When the reaction Zr(NMe2)4 → Zr(NMe2)3* + NMe2* (Zr(NMe2)4 = tetrakis(dimethylamido)zirconium) at a full inhibitor layer of acetic acid (bound by AcOH → C2H3O2* + ½ H2; 6.7 per nm²) on Cu(111) (clean surface) (1.48 nm² surface unit cell, gas-phase pressure of 10 Pa) is calculated with transition-state theory on rev-vdW-DF2//r2SCAN+rVV10 (remark: not checked against measurements; a surface atom is drawn up, over an unknown barrier; an unconfirmed saddle; the inhibitors move aside, over an unknown barrier; the product can fall back, so it assumes a further step that takes 1 s; with estimated vibrations), the log10 of the site-normalized net reaction rate in s⁻¹ at 150 °C, with competing channels neglected is -22.6, the log10 of the site-normalized net reaction rate in s⁻¹ at 250 °C, with competing channels neglected is -21.7 and the log10 of the site-normalized net reaction rate in s⁻¹ at 350 °C, with competing channels neglected is -21.0.
When the reaction SiH3(NSi2H6) → SiH2(NSi2H6)* + H* at a full inhibitor layer of (dimethylamino)trimethylsilane (bound by SiMe3(NMe2) → SiC5H14N* + ½ H2; 2.0 per nm²), less one molecule per cell, on W(110) (clean surface) (1.48 nm² surface unit cell, gas-phase pressure of 10 Pa) is calculated with transition-state theory on r2SCAN+rVV10 (remark: not checked against measurements; assumes that the H is carried off; with estimated vibrations), the log10 of the site-normalized net reaction rate in s⁻¹ at 150 °C, with competing channels neglected is 4.4, the log10 of the site-normalized net reaction rate in s⁻¹ at 250 °C, with competing channels neglected is 4.3 and the log10 of the site-normalized net reaction rate in s⁻¹ at 350 °C, with competing channels neglected is 4.3.
When the reaction O-[C4H12NSi]* + Hf(NEtMe)4 → O-Hf(NEtMe)3* + [C4H12NSi]NEtMe (Hf(NEtMe)4 = tetrakis(ethylmethylamido)hafnium) at a full inhibitor layer of bis(dimethylamino)dimethylsilane (bound by SiMe2(NMe2)2 + H* → SiC4H12N* + C2H7N; 2.1 per nm²) on a-SiO2 with an OH site density of 4.1 sites/nm² (1.45 nm² surface unit cell, gas-phase pressure of 10 Pa) is calculated with transition-state theory on rev-vdW-DF2//r2SCAN+rVV10 (remark: not checked against measurements; an unconfirmed saddle; one patch of a glass that a learned potential made; the separated products may be too high; the slab has a lower form; with estimated vibrations), the log10 of the site-normalized net reaction rate in s⁻¹ at 150 °C, with competing channels neglected is -29.5, the log10 of the site-normalized net reaction rate in s⁻¹ at 250 °C, with competing channels neglected is -25.4 and the log10 of the site-normalized net reaction rate in s⁻¹ at 350 °C, with competing channels neglected is -22.5.
We ran transition-state theory on HSE06-D3(BJ)//r2SCAN+rVV10 on the reaction N-H* + HfCp(NMe2)3 → N-Hf(C5H5)(NMe2)2* + HNMe2 (HfCp(NMe2)3 = (cyclopentadienyl)tris(dimethylamido)hafnium) at a full inhibitor layer of butylamine (bound by BuNH2 → C4H11N*; 1.7 per nm²) on amorphous Si3N4, surface groups: 4.3 NH2/nm² + 4.3 NH/nm² (1.16 nm² surface unit cell, gas-phase pressure of 10 Pa) (remark: not checked against measurements; a spectator ligand has slipped on or left its metal; an unconfirmed saddle; its edge-sharing tetrahedra may be unusually reactive; one patch of a glass that a learned potential made; the separated products may be too high; the slab has a lower form; with estimated vibrations) and found that its log10 of the site-normalized net reaction rate in s⁻¹ at 150 °C, with competing channels neglected is -6.0, its log10 of the site-normalized net reaction rate in s⁻¹ at 250 °C, with competing channels neglected is -5.8 and its log10 of the site-normalized net reaction rate in s⁻¹ at 350 °C, with competing channels neglected is -5.6.
We ran transition-state theory on optB88-vdW//r2SCAN+rVV10 on the reaction Hacac → acac* + H* (by O-H scission, with the H going to the surface's N; Hacac = acetylacetone (enol)) on clean TiN(100) (1.16 nm² surface unit cell, gas-phase pressure of 10 Pa) (remark: r2SCAN+rVV10 missed its lab check on sticking probabilities; a structure isn't fully relaxed; the product can fall back, so it assumes a further step that takes 1 s) and found that its log10 of the site-normalized net reaction rate in s⁻¹ at 150 °C, with competing channels neglected is -4.4, its log10 of the site-normalized net reaction rate in s⁻¹ at 250 °C, with competing channels neglected is -3.3, its log10 of the site-normalized net reaction rate in s⁻¹ at 350 °C, with competing channels neglected is -3.1 and its log10 of the site-normalized net reaction rate in s⁻¹ at 450 °C, with competing channels neglected is -4.4.
We ran transition-state theory on r2SCAN+rVV10 on the reaction [CH3O]* + Hf(NMe2)4 → NMe2* + [CH3O]Hf(NMe2)3 (Hf(NMe2)4 = tetrakis(dimethylamido)hafnium) at a full inhibitor layer of trimethoxy(propyl)silane (bound by Si(nPr)(OMe)3 → SiC5H13O2* + CH3O*; 1.3 per nm²) on bare C54-TiSi2(001) (1.57 nm² cell, gas at 10 Pa) (remark: not checked against measurements; a higher saddle may lie on the way; an unconfirmed saddle; the separated products may be too high; the slab has a lower form; with estimated vibrations) and found that its log10 of the site-normalized net reaction rate in s⁻¹ at 150 °C, with competing channels neglected is -12.1, its log10 of the site-normalized net reaction rate in s⁻¹ at 250 °C, with competing channels neglected is -11.1 and its log10 of the site-normalized net reaction rate in s⁻¹ at 350 °C, with competing channels neglected is -10.5.
When the reaction [C6H6N]* + MoCp2H2 → H* + [C6H6N]MoH(C5H5)2 (MoCp2H2 = bis(cyclopentadienyl)dihydridomolybdenum) at a full inhibitor layer of aniline (bound by aniline + OH* → C6H6N* + H2O; 4.5 per nm²), less one molecule per cell, on amorphous Al2O3 with 7.2 OH per nm² (1.11 nm² cell, gas at 10 Pa) is calculated with transition-state theory on HSE06-D3(BJ)//r2SCAN+rVV10 (remark: not checked against measurements; from a constrained structure, not a true saddle; one patch of a glass that a learned potential made; the slab has a lower form; with estimated vibrations), the log10 of the site-normalized net reaction rate in s⁻¹ at 150 °C, with competing channels neglected is -30.0, the log10 of the site-normalized net reaction rate in s⁻¹ at 250 °C, with competing channels neglected is -24.4 and the log10 of the site-normalized net reaction rate in s⁻¹ at 350 °C, with competing channels neglected is -20.6.
When the reaction Cl* + SiH3Me → H* + SiH2MeCl (SiH3Me = methylsilane) on Si0.5Ge0.5(100)-(2×1) slab with one Cl adsorbed on each atom of the surface dimers (1.22 nm² surface unit cell, gas-phase pressure of 10 Pa) is calculated with transition-state theory on optB88-vdW//r2SCAN+rVV10 (remark: r2SCAN+rVV10 missed its lab check on sticking probabilities; one random arrangement of the alloy), the log10 of the site-normalized net reaction rate in s⁻¹ at 150 °C, with competing channels neglected is -10.3, the log10 of the site-normalized net reaction rate in s⁻¹ at 250 °C, with competing channels neglected is -8.2, the log10 of the site-normalized net reaction rate in s⁻¹ at 350 °C, with competing channels neglected is -6.7 and the log10 of the site-normalized net reaction rate in s⁻¹ at 450 °C, with competing channels neglected is -5.6.
We ran transition-state theory on r2SCAN+rVV10 on the reaction MoO2Cl2 → MoO2Cl* + Cl* on a-InGaZnO4 with an OH site density of 6.9 sites/nm² (1.16 nm² surface unit cell, gas-phase pressure of 10 Pa) (remark: this method missed its lab check on sticking probabilities; no saddle was found; one patch of a glass that a learned potential made; the adsorbed molecule has a nearly broken bond; the product can fall back, so it assumes a further step that takes 1 s; the slab has a lower form) and found that its log10 of the site-normalized net reaction rate in s⁻¹ at 150 °C, with competing channels neglected is 4.3, its log10 of the site-normalized net reaction rate in s⁻¹ at 250 °C, with competing channels neglected is 4.2, its log10 of the site-normalized net reaction rate in s⁻¹ at 350 °C, with competing channels neglected is 3.6 and its log10 of the site-normalized net reaction rate in s⁻¹ at 450 °C, with competing channels neglected is 1.4.
We ran transition-state theory on rev-vdW-DF2//r2SCAN+rVV10 on the reaction TiI4 → TiI3* + I* (opening one of the surface's Si-Si bonds) on H-terminated Si(100)-(2×1), one H per surface dimer atom (1.18 nm² surface unit cell, gas-phase pressure of 10 Pa) (remark: this method missed its lab check on sticking probabilities; the product can fall back, so it assumes a further step that takes 1 s; with estimated vibrations) and found that its log10 of the site-normalized net reaction rate in s⁻¹ at 150 °C, with competing channels neglected is -21.4, its log10 of the site-normalized net reaction rate in s⁻¹ at 250 °C, with competing channels neglected is -20.1, its log10 of the site-normalized net reaction rate in s⁻¹ at 350 °C, with competing channels neglected is -19.2 and its log10 of the site-normalized net reaction rate in s⁻¹ at 450 °C, with competing channels neglected is -18.5.
When the reaction O-H* + Ti(NMe2)4 → O-Ti(NMe2)3* + HNMe2 (Ti(NMe2)4 = tetrakis(dimethylamido)titanium) at a full inhibitor layer of aniline (bound by aniline + OH* → C6H6N* + H2O; 2.7 per nm²), less one molecule per cell, on amorphous TiO2 with 4.1 OH per nm² (1.46 nm² cell, gas at 10 Pa) is calculated with transition-state theory on rev-vdW-DF2//r2SCAN+rVV10 (remark: not checked against measurements; one patch of a glass that a learned potential made; with estimated vibrations), the log10 of the site-normalized net reaction rate in s⁻¹ at 150 °C, with competing channels neglected is 1.5, the log10 of the site-normalized net reaction rate in s⁻¹ at 250 °C, with competing channels neglected is 0.4 and the log10 of the site-normalized net reaction rate in s⁻¹ at 350 °C, with competing channels neglected is -0.4.
We ran transition-state theory on r2SCAN+rVV10 on the reaction O-H* + RuCpEt(CO)2 → O-Ru(C5H5)(CO)2* + C2H6 (RuCpEt(CO)2 = dicarbonyl(cyclopentadienyl)(ethyl)ruthenium) on Cu2O(100) with 5.6 bridging OH per nm² (a model of copper's native oxide) (1.43 nm² cell, gas at 10 Pa) (remark: this method missed its lab check on sticking probabilities; with estimated vibrations) and found that its log10 of the site-normalized net reaction rate in s⁻¹ at 150 °C, with competing channels neglected is -12.6, its log10 of the site-normalized net reaction rate in s⁻¹ at 250 °C, with competing channels neglected is -10.6, its log10 of the site-normalized net reaction rate in s⁻¹ at 350 °C, with competing channels neglected is -9.2 and its log10 of the site-normalized net reaction rate in s⁻¹ at 450 °C, with competing channels neglected is -8.1.